baddeleyite-type HfO₂, complex of an O vacancy defect and Zr incorporated on the Hf sublattice, O site with Hf coordination number 4 and average bond distance 2.20 Å, supercell moment 1 μB for charge +1, 0 μB for charge 0, metastable atomic arrangement for charge +1 | HISS (remark: the host also self-traps holes; such values missed their lab check) | vertical photoluminescence energy for hole capture at charge 0 3.25 eV | vertical absorption energy for exciting a valence band electron to the defect at charge +1 5.32 eV